Within HSE06, Mg2Hg2TeSe3 (Pm) (remark: doubtful: it includes the strain energy of another functional's geometry) is found to have an energy relative to the composition-weighted average of MgHgTe2 and MgHgSe2 in their Pmn21 forms of 28.15 meV atom⁻¹.

Within LDA, Mg2Hg2Te3Se (No. 6) (remark: doubtful: it includes the strain energy of another functional's geometry) is found to have an energy relative to the composition-weighted average of MgHgTe2 and MgHgSe2 in their Pmn21 forms of -13.23 meV atom⁻¹.